Simulation summary

At the r2SCAN level, interstitial silver in beta-silicon nitride [P6_3/m] (total spin moment of 0 μB in the +1 charge state and 1 μB in the 0 charge state) (remark: such energies were too low in their lab check) shows a vertical transition energy for radiative electron capture, initial charge state +1 of 0.41 eV, an optical ionization energy (vertical) for electron detrapping from charge 0 of 2.05 eV, a photon energy of vertical emission on hole capture at charge 0, if radiative of 2.94 eV and a vertical absorption energy for exciting a valence band electron to the defect at charge +1 of 4.57 eV. According to r2SCAN, sulfur substituting for oxygen in monoclinic zirconia [P2_1/c] (on O bonded to 3 Zr at 2.09 Å on average, magnetization 1 μB per cell at charge +1 and 0 μB per cell at charge 0) (remark: it has rearranged away from the named sites; one charge is never the lowest (negative U); such energies were too low in their lab check) has a vertical transition energy for radiative electron capture, initial charge state +1 of 2.03 eV and an optical ionization energy (vertical) for electron detrapping from charge 0 of 4.07 eV. At the DD-r2SCAN level, a vacancy of O in HfO2 [Pca21] (on the O site with 4 Hf neighbours at a mean 2.18 Å, net spin 1 μB at charge -1 and 0 μB at charge -2) (remark: such values missed their lab check) shows a vertical transition energy for radiative electron capture, initial charge state -1 of 0.11 eV, an optical ionization energy (vertical) for electron detrapping from charge -2 of 1.68 eV, a photon energy of vertical emission on hole capture at charge -2, if radiative of 5.20 eV and a vertical absorption energy for exciting a valence band electron to the defect at charge -1 of 6.76 eV. At the HISS level, a vacancy of Si next to interstitial F in diamond cubic Si [Fd-3m] (net spin 0 μB at charge +1 and 1 μB at charge 0) (remark: such values missed their lab check) shows a vertical transition energy for radiative electron capture, initial charge state +1 of 0.82 eV, an optical ionization energy (vertical) for electron detrapping from charge 0 of 1.15 eV, a photon energy of vertical emission on hole capture at charge 0, if radiative of 0.28 eV and a vertical absorption energy for exciting a valence band electron to the defect at charge +1 of 0.60 eV. At the DD-r2SCAN level, interstitial tantalum in 4H-silicon carbide (total spin moment of 1 μB in the +2 charge state and 0 μB in the +1 charge state) (remark: such values missed their lab check) shows a vertical transition energy for radiative electron capture, initial charge state +2 of 1.36 eV, an optical ionization energy (vertical) for electron detrapping from charge +1 of 2.03 eV, a photon energy of vertical emission on hole capture at charge +1, if radiative of 1.47 eV and a vertical absorption energy for exciting a valence band electron to the defect at charge +2 of 2.14 eV. According to r2SCAN, carbon substituting for oxygen in α-quartz silica [P3_221] (net spin moment: 1 μB for charge +1, 2 μB for charge 0, metastable defect configuration for charge +1) (remark: one charge is never the lowest (negative U); such energies were too low in their lab check) has a vertical transition energy for radiative electron capture, initial charge state +1 of 4.87 eV and a vertical absorption energy for exciting a valence band electron to the defect at charge +1 of 1.74 eV. According to HISS, a gallium vacancy adjacent to boron substituting for gallium in alpha-gallium nitride (net spin moment: 1 μB for charge +2, 0 μB for charge +1, metastable defect configuration for charge +1) (remark: the same atoms are lower as another defect; the spin is unsure; may be a broken-symmetry spin state; such values missed their lab check) has a vertical transition energy for radiative electron capture, initial charge state +2 of 2.26 eV, an optical ionization energy (vertical) for electron detrapping from charge +1 of 3.75 eV, a photon energy of vertical emission on hole capture at charge +1, if radiative of 0.30 eV and a vertical absorption energy for exciting a valence band electron to the defect at charge +2 of 1.80 eV. At the HSE06 level, silver substituting for gallium in β-gallium oxide [C2/m] (on Ga bonded to 6 O at 2.00 Å on average, magnetization 1 μB per cell at charge +1 and 2 μB per cell at charge 0) (remark: such energies were too low in their lab check) shows a vertical transition energy for radiative electron capture, initial charge state +1 of 2.12 eV and an optical ionization energy (vertical) for electron detrapping from charge 0 of 4.06 eV. According to DD-r2SCAN, a nitrogen vacancy in sinoite (disilicon dinitride oxide) (total spin moment of 0 μB in the +1 charge state and 1 μB in the 0 charge state) (remark: the same atoms are lower as another defect; such values missed their lab check) has a vertical transition energy for radiative electron capture, initial charge state +1 of 2.72 eV, an optical ionization energy (vertical) for electron detrapping from charge 0 of 5.62 eV, a photon energy of vertical emission on hole capture at charge 0, if radiative of 2.43 eV and a vertical absorption energy for exciting a valence band electron to the defect at charge +1 of 5.33 eV. At the r2SCAN level, S on O's site in MgO [Fm-3m] (net spin 0 μB at charge +2 and 1 μB at charge +1) (remark: the spin is unsure; one charge would lose its carrier to a band; such energies were too low in their lab check) shows a vertical transition energy for radiative electron capture, initial charge state +2 of 2.82 eV and a vertical absorption energy for exciting a valence band electron to the defect at charge +2 of 2.87 eV. According to r2SCAN, Sn on Ga's site next to interstitial H in InGaZnO4 [P2/m] (with its cations ordered, net spin 1 μB at charge +1 and 0 μB at charge 0, in a metastable form at charge +1) (remark: one charge is never the lowest (negative U); the pair isn't bound at some charges; such energies were too low in their lab check) has a vertical transition energy for radiative electron capture, initial charge state +1 of 0.19 eV and a vertical absorption energy for exciting a valence band electron to the defect at charge +1 of 1.60 eV. At the HISS level, an oxygen self-interstitial in bixbyite indium oxide (total spin moment of 1 μB in the +1 charge state and 0 μB in the 0 charge state) (remark: such values missed their lab check) shows a vertical transition energy for radiative electron capture, initial charge state +1 of 0.41 eV and an optical ionization energy (vertical) for electron detrapping from charge 0 of 3.52 eV.